First-principles data

Calculations on Co2PtCu (P2/m) with PBEsol yield a mean Pt–neighbor distance (12 nearest neighbors) of 2.574 Å.

Calculations on Fe2Co2PdPtNi2 (Pmmm) (superlattice, 2/2 stacking) with PBEsol yield a mean Pt–neighbor distance (12 nearest neighbors) of 2.561 Å.